a-In–Ga–Zn–O with cation ratio In:Ga:Zn = 4:1:1, O atom (bonded to 2 In and 2 Zn at 1.97 to 2.14 Å), pristine, quenched model 3
functional: LAK on r2SCAN geometries
remark: such values missed their lab check; a learned potential made the glass
C_Q(¹⁷O): -1.26 MHz

amorphous In-Ga-Zn oxide (In:Ga:Zn = 4:2:3), O atom (bonded to 2 In and 2 Ga at 1.85 to 2.29 Å), defect-free, quenched sample 4
functional: DFT-r2SCAN
remark: such values missed their lab check; a learned potential made the glass
C_Q(¹⁷O): 2.94 MHz
quadrupole asymmetry parameter η: 0.54

amorphous InGaZnO4 of low density (5.53 g/cm³), O atom (bonded to 2 In and 1 Ga; 3.86 Å from the defect) at interstitial H (charge -1; as H on metal; nearest metals Zn at 1.6 Å, In at 2.0 Å, Zn at 3.2 Å, Zn at 3.3 Å and In at 3.7 Å)
functional: DFT-r2SCAN
remark: such values missed their lab check; a learned potential made the glass; usually not the lowest form at this charge
C_Q(¹⁷O): 3.28 MHz
quadrupole asymmetry parameter η: 0.72

a-In–Ga–Zn–O with cation ratio In:Ga:Zn = 2:1:1, O atom (bonded to 2 In and 2 Zn; to 2 In and 1 Zn without the defect; 3.42 Å from the defect) at interstitial H (charge +1; as a hydroxyl; nearest metals Zn at 2.3 Å, Ga at 2.4 Å, Zn at 2.9 Å, Zn at 3.0 Å and In at 3.0 Å)
functional: HSE06 on r2SCAN geometries
remark: such values missed their lab check; a learned potential made the glass; the structure isn't a minimum in HSE06
C_Q(¹⁷O): -1.61 MHz

a-In–Ga–Zn–O with cation ratio In:Ga:Zn = 2:1:2, O atom (bonded to 1 In and 3 Zn; 3.47 Å from the defect) at interstitial H (charge -1; as a hydroxyl; nearest metals Zn at 2.5 Å, In at 2.6 Å, Ga at 2.6 Å, Zn at 2.6 Å and Zn at 2.7 Å)
functional: HSE06 on r2SCAN geometries
remark: such values missed their lab check; a learned potential made the glass; it may ionize in a larger cell; metals trap two of the electrons, and in HSE06 such forms are almost never as stable as charge +1
C_Q(¹⁷O): -2.92 MHz

amorphous In-Zn oxide (In:Zn = 1:5), O atom (bonded to 1 In and 3 Zn; 2.80 Å from the defect) at an O vacancy holding two H (charge +2; as one H on metal and a hydroxyl; the missing O was bonded to 1 In and 3 Zn; nearest metals Zn at 1.9 Å, Zn at 2.2 Å, In at 2.3 Å, Zn at 2.8 Å and Zn at 3.1 Å)
functional: DFT-r2SCAN
remark: such values missed their lab check; a learned potential made the glass
C_Q(¹⁷O): 3.35 MHz
quadrupole asymmetry parameter η: 0.61

a-In–Ga–Zn–O with cation ratio In:Ga:Zn = 5:1:6, O atom (bonded to 2 In and 1 Zn; 3.79 Å from the defect) at interstitial H (charge -1; as a hydroxyl; nearest metals Zn at 2.4 Å, Zn at 2.5 Å, Zn at 2.5 Å, Ga at 2.7 Å and In at 2.8 Å)
functional: HSE06 on r2SCAN geometries
remark: such values missed their lab check; a learned potential made the glass; it may ionize in a larger cell; metals trap two of the electrons, and in HSE06 such forms are almost never as stable as charge +1; includes a lasting rearrangement of the glass
C_Q(¹⁷O): 4.79 MHz

amorphous Ga2O3, O atom (bonded to 3 Ga; 2.32 Å from the defect) at an O vacancy holding two H (charge 0; as two H on metals; the missing O was bonded to 3 Ga; nearest metals Ga at 1.7 Å, Ga at 1.9 Å, Ga at 2.1 Å, Ga at 2.9 Å and Ga at 3.2 Å)
functional: HSE06 on r2SCAN geometries
remark: such values missed their lab check; a learned potential made the glass
C_Q(¹⁷O): 5.79 MHz